When the complex formed by Cl replacing C and Sc replacing Si in 4H-silicon carbide (P6_3mc) (4H polytype, charge +1, spin 1/2, on the quasi-cubic site of C and the quasi-cubic site of Si, about Cs symmetry, nucleus: Sc with 4 C at 2.06 to 2.36 Å and 1 Cl at 2.49 Å, part of the defect, 4.11 Å from the atom with the most spin) is calculated with r²SCAN on HSE06 geometries, the Voronoi spin population of the atom is 0.002 electrons.
When the complex formed by Y replacing Al and a N self-interstitial in aluminum nitride (AlN) (charge 0, spin 1/2, about Cs symmetry, nucleus: Al with 4 N at 1.79 to 1.88 Å, 1.79 Å from the atom with the most spin, mean of 2 alike) is calculated with PBEsol on HSE06 geometries (remark: the isotropic part lacks core polarization), the ²⁷Al isotropic hyperfine coupling constant is 36.5 MHz and the b(²⁷Al) = (A∥ − A_iso)/2 is 6.88 MHz.
When an ordered monolayer of the carboxylic acid C7H6O2 (R-COOH → RCOO* + ½ H2, R = phenyl) on bare WC(0001), ending in W (Γ = 4.55 molecules nm⁻², 2/cell) is calculated with optB88-vdW on rev-vdW-DF2 geometries (remark: not checked against measurements), the grafting energy per molecule from the vapour onto the ungrafted surface (favourable when negative) is -2.63 eV.
When Cr replacing Sn in rutile tin dioxide (M_tot = 1 μ_B at q = +1, M_tot = 2 μ_B at q = 0) is calculated with DD-r²SCAN (remark: the spin is unsure; such values missed their lab check), the vertical transition energy for radiative electron capture, initial charge state +1 is 2.51 eV and the vertical photoionization energy for hole emission from charge state +1 is 1.48 eV.
When the attack of aqueous OH⁻, accompanied by N(CH3)4⁺, that breaks the Ge–Ge bond of the Ge cluster model Ge(OH)3-GeH3 (3 additional explicit water molecules, 1 M preassociated etchant, associative pathway) is calculated with r²SCAN-D4/SMD//B3LYP-D4 (remark: this method missed its lab check; the change with temperature is unreliable; ωB97M-V's barriers for Ge and SiGe are far above those from measured etch rates), the log₁₀(k_TST/s⁻¹) per bond (80 °C, [preassociated etchant] = 1 M) is 3.0.
When an O atom (in C5O5W; bonded to C; one of 5 alike) of reacted W(CO)6 (split into C5O5W (on Cu) and CO (on Cu)) on uncovered (100) face of copper (areal coverage of 0.99 per square nanometer) is calculated with r²SCAN on r²SCAN+rVV10 geometries (remark: other products may be lower), the ground-state Bader charge of O is -1.14 e, the Bader charge of O with the core hole (hole charge included) is -0.74 e, the change in adsorbate Bader electron population from the ground state to the core-hole state (overestimates electron transfer) is 0.81 and the difference between the highest and lowest initial-state O 1s shifts of like atoms is 0.16 eV.
When the reaction Si2Cl6 → SiCl3* + SiCl3* (dissociative adsorption; SiCl3 = trichlorosilyl) on bare InP(110) (1.47 nm² cell) is calculated with rev-vdW-DF2//r²SCAN+rVV10 (remark: not checked against measurements), the energy change on going from the separated reactants to the product is -1.52 eV.
We ran r²SCAN with semicore states on an O atom (bonded to 4 In at 2.09 to 2.21 Å) in non-crystalline In–Ga–Zn oxide with [In]:[Ga]:[Zn] = 10:1:1 (sample 6, generated by quenching, no defect introduced) (remark: such values missed their lab check; a learned potential made the glass) and found that its ¹⁷O quadrupolar coupling constant C_Q is 2.07 MHz.
When the complex formed by F replacing O and N replacing O in zircon-type ZrSiO4 (charge +1, spin 1/2, about Cs symmetry, nucleus: Zr with 6 O at 2.07 to 2.25 Å, 1 N at 2.22 Å and 1 F at 2.61 Å, 2.22 Å from the atom with the most spin) is calculated with DD-PBE0 on HSE06 geometries (remark: the isotropic part lacks core polarization), the axial hyperfine parameter b of ⁹¹Zr (defined by A∥ = a + 2b) is 1.08 MHz.
When vtms adsorbed on Al/Cu-terminated θ-CuAl2(101) (vtms: vinyltrimethylsilane, SiC5H12) is calculated with detailed balance with unit sticking on optB88-vdW//rev-vdW-DF2 (remark: the same calculation in rev-vdW-DF2 missed its lab check on binding energies), the desorption rate constant at 200 °C, log10(k/s⁻¹) is 8.0, the desorption rate constant at 300 °C, log10(k/s⁻¹) is 9.7 and the desorption rate constant at 400 °C, log10(k/s⁻¹) is 10.9.
We ran G0W0@ωB97X-D3(BJ)//ωB97X-D3(BJ) on gaseous AsH(NMe2) (name: (dimethylamido)hydridoarsenic) (remark: not checked against measurements) and found that its binding energy of occupied level 1, counted from the highest, with levels of like energy grouped is 7.1 eV, its binding energy of occupied level 2, counted from the highest, with levels of like energy grouped is 9.0 eV, its binding energy of occupied level 3, counted from the highest, with levels of like energy grouped is 10.1 eV, its binding energy of occupied level 4, counted from the highest, with levels of like energy grouped is 10.3 eV, its binding energy of occupied level 5, counted from the highest, with levels of like energy grouped is 10.7 eV and its binding energy of occupied level 6, counted from the highest, with levels of like energy grouped is 12.6 eV.
When a single Ta adatom at an A step (with a square microfacet) of Ru(0001) is calculated with transition-state theory on RPBE with PBEsol's prefactor (remark: the same calculation in r2SCAN+rVV10 missed its lab check on barriers; the prefactor is assumed, and may be tenfold off), the frequency per pathway of exchange descent at the step edge at 25 °C is 1.2e+07 s⁻¹, the frequency per pathway of exchange descent at the step edge at 100 °C is 1.4e+08 s⁻¹, the frequency per pathway of exchange descent at the step edge at 250 °C is 2.2e+09 s⁻¹ and the frequency per pathway of exchange descent at the step edge at 400 °C is 1e+10 s⁻¹.